Simulation summary

We ran PET-OMAD-S (machine-learned potential) on Hf₄Zr₄CN (space group No. 12) and found that its ΔE_f is -0.6 eV atom⁻¹.
When the (100) face of calcium palladium antimonide (Ca₂Pd₆Sb) (space group No. 12) (14.2 Å thick film) is calculated with GGA-PBEsol, the average DOS within approximately ±0.2 eV of the Fermi level is 0.457 states/eV per atom.
When a (10-10) film of Y3Sb2Te (about 11 Å thick ({211} on the underlying cubic axes), with Lu for the outermost Y) is calculated with vdW-DF-cx, the average DOS within approximately ±0.2 eV of the Fermi level is 0.624 states/eV per atom.
We ran r²SCAN on Mg_Zn⁰ in magnesium cadmium zinc selenide (MgCd₂ZnSe₄) (space group No. 111) (pure-element reservoirs, 32-atom supercell) and found that its defect formation energy is -1.3 eV.
When Ge_Al in tungsten aluminum oxide (WAlO₄) (space group No. 12) (1 out of 6) is calculated with r2SCAN+rVV10, the energy of substitution is 4.4 eV.
When SmTl (space group Pm-3m) is calculated with LDA (VWN), the average DOS within approximately ±0.2 eV of the Fermi level is 6.626 states/eV per atom, the Fermi-surface average of v_F is 0.635 10⁵ m/s, the spin polarisation of the electronic states near the Fermi level is 91.14 % and the largest local magnetic moment (spin contribution) is 5.705 μB.
When the (010) surface of Be2ZnSe3 (space group Cc) (16.9 Å film) is calculated with optB86b-vdW, the computed minimum direct energy gap is 2.803 eV.
When the Y-Rh-Ni-Al compound Y₂RhNiAl (space group No. 44) is calculated with GGA-PBEsol, the volume per atom is 19 Å³ per atom.
When Pb_In in Hf-Pd-In compound HfPdIn (space group No. 157) (1 out of 9) is calculated with r2SCAN+SOC (remark: doubtful: it includes the strain energy of another functional's geometry), the energy of substitution is 0.8 eV.
We ran r²SCAN on Mo_Nb in niobium iron phosphide (Nb₄FeP) (space group No. 124) (1 out of 16) and found that its a-axis lattice constant is 6.071 Å, its lattice parameter c is 5.081 Å, its average distance from the dopant site to its 15 nearest neighbors is 2.976 Å and its change in cell volume per atom is -0.719 %.
We ran vdW-DF2 on the (10-11) face of Ag-Cu compound Ag₇Cu₂ (space group No. 148) (8.3 Å thick film) and found that its average DOS within approximately ±0.2 eV of the Fermi level is 0.274 states/eV per atom.
We ran GAM on the (0001) surface of NiSe (space group P63/m) (3.7 Å film) (remark: doubtful: it includes the strain energy of another functional's geometry) and found that its specific surface energy is 0.2 J m-2.
We ran r2SCAN+SOC on zirconium nitride (Zr₃N₂) (space group No. 160) and found that its average DOS within approximately ±0.2 eV of the Fermi level is 0.705 states/eV per atom.
When Cd₅S₄Se (space group No. 82) is calculated with GGA-PBEsol, the electron band mass is 0.10 m_e.
When the (001) face of scandium niobium germanide (ScNbGe) (space group No. 129) (7.4 Å thick film) is calculated with GGA-PBEsol, the average DOS within approximately ±0.2 eV of the Fermi level is 0.962 states/eV per atom.
We ran GGA-PBEsol on palladium platinum telluride (Pd₂Pt₃Te) (space group No. 12) (remark: doubtful: the cell and its end members may not have kept one structure) and found that its energy relative to the composition-weighted average of Pd₅Te and Pt₅Te in their C2/m forms is -38.81 meV/atom.